First-principles data

crystal & case & method & remark & isotropic ¹¹B hyperfine coupling constant [MHz] & b(¹¹B) (A∥ = a + 2b) [MHz] & e²qQ/h for ¹¹B [MHz] & spin density integrated over the atom's Voronoi cell [electrons] \\
\hline
c-BN & B antisite on the N site (BN), charge +1, spin 1/2, about Cs symmetry, nucleus: B with 3 N at 1.52 to 1.54 Å and 1 B at 1.73 Å, 1.73 Å from the atom with the most spin & DD-PBE0 on HSE06 geometries & the ground state is unsure & 55.6 & 23.0 & 0.85 & 0.222 \\